{"compound": "hexagonal La2O3", "space_group": "#164", "system": "+2.25% (0001) biaxial strain", "method": "PET-OMAD-S (machine-learned potential)", "remark": "doubtful: it relaxed to a cell whose proportions differ from the given one's by over 8%", "energy relative to the unstrained structure [meV/atom]": 14.55, "average in-plane normal stress (+ tensile, − compressive) [GPa]": 5.616}
{"compound": "HfO8Si2Sn", "space_group": "#119", "method": "PBE", "directionally averaged hole effective mass (harmonic mean) [m_e]": 2.349, "Hill shear modulus [GPa]": 94.21, "polycrystalline Young's modulus (Hill) [GPa]": 244.0, "elastic modulus C11 [GPa]": 362.4, "elastic modulus C12 [GPa]": 52.81}
{"compound": "PdNiGeSi", "space_group": "Pm", "system": "+2.4% uniaxial strain along [100]", "method": "MACE-MPA-0 (machine-learned potential)", "energy relative to the unstrained structure [meV/atom]": 2.512, "uniaxial stress (tension positive) [GPa]": 2.333}
{"compound": "simple cubic Si", "system": "initial space group R-3m", "method": "optB88-vdW", "density of states N(E) averaged over approximately EF ± 0.4 eV [states/eV per atom]": 0.467, "E − E(Pm-3m) [meV/atom]": 3.45}